Simulation summary

crystal & space group & system & method & remark & cleavage energy [J/m2] \\
\hline
VS$_{2}$ & R-3m & 2D sheet, 3-layer & LDA & - & 0.38 \\
BiTaS$_{2}$Se$_{2}$ & Cm & 2D sheet, 1L & PBE+D3(BJ) & - & 0.42 \\
m-GaTe & - & 2D sheet, 2-layer & SevenNet-l3i5+D3(BJ) (machine-learned potential) & - & 0.33 \\
Sn$_{2}$NBr & Pmn2$_{1}$ & 2D sheet, 2-layer & PBE+D3(BJ) & - & 0.29 \\
ordered SnS$_{1.5}$Se$_{0.5}$ & Pmn2$_{1}$ & 2D sheet, 2-layer & PBE+D3(BJ) & - & 0.34 \\
In2SeS & P3m1 & sheet, 4 layers & PET-OMat-S+D3(BJ) (machine-learned potential) & - & 0.31 \\
InTe & R3m & sheet, 1 layer & PET-OMAD-S+D3(BJ) (machine-learned potential) & - & 0.51 \\
TiSeTe & P3m1 & sheet, 1 layer & LDA & - & 0.28 \\
ordered W$_{0.5}$Mo$_{0.5}$S$_{2}$ & C2/m & 2D sheet, 2-layer & PET-MAD-S 1.6+D3(BJ) (machine-learned potential) & - & 0.52 \\
WMoSe4 & Pmma & sheet, 2 layers & PET-OMAD-S+D3(BJ) (machine-learned potential) & - & 0.92 \\
Cu2SO4 & Fddd & sheet, 2 layers & PET-OMat-S+D3(BJ) (machine-learned potential) & - & 0.59 \\
HfSTe & P3m1 & sheet, 2 layers & PBE+D3(BJ) & - & 0.45 \\
ordered In$_{0.5}$Ga$_{0.5}$Se & P6$_{3}$mc & 2D sheet, 2-layer & LDA & - & 0.16 \\
4H-SnS$_{2}$ & - & 2D sheet, 2-layer & PBE+D3 & - & 0.34 \\
SbVC2 & R3m & sheet, 2 layers & PBE+D3(BJ) & - & 0.46 \\
SnGeS4 & P2/m & sheet, 2 layers & PBE+D3(BJ) & - & 0.34 \\
BP & P6$_{3}$/mmc & 2D sheet, 1L & rev-vdW-DF2 & - & 0.36 \\
WS$_{2}$ & P6$_{3}$/mmc & 2D sheet, 1L & GGA-PBEsol & doubtful: it includes the strain energy of another functional's geometry & 0.04 \\
SnSb$_{2}$Te$_{4}$ & R-3m & 2D sheet, 2-layer & rev-vdW-DF2 & - & 0.37 \\
ordered GaTe$_{0.5}$Se$_{0.5}$ & P-3m1 & 2D sheet, 1L & PBE+D3(BJ) & - & 0.30 \\
Bi2Te3-type In$_{2}$Te$_{3}$ & R-3m & 2D sheet, 2-layer & PBE+D3(BJ) & - & 0.54 \\
W3S3TeSe2 & Cm & sheet, 2 layers & PET-OMAD-S+D3(BJ) (machine-learned potential) & - & 0.97 \\
TlGa$_{3}$Ge$_{4}$Te$_{4}$ & Cm & 2D sheet, 2-layer & PET-OMat-S+D3(BJ) (machine-learned potential) & - & 0.33 \\
Sb$_{2}$Se$_{3}$ & Pnma & 2D sheet, 1L & PET-MAD-S 1.6+D3(BJ) (machine-learned potential) & - & 0.44 \\